defect-free fcc Cu, strained in tension perpendicular to (55-1) at 0 K, lateral lattice vectors frozen, shear not allowed, minimal cell and hence no slip, tensile stress > 0 by PBEsol → normal stress σ at a strain of 18% 21.2 GPa, normal stress σ at a strain of 21% 22.1 GPa, normal stress σ at a strain of 24% 22.7 GPa, normal stress σ at a strain of 27% 22.9 GPa, normal stress σ at a strain of 30% 22.9 GPa, normal stress σ at a strain of 33% 23.0 GPa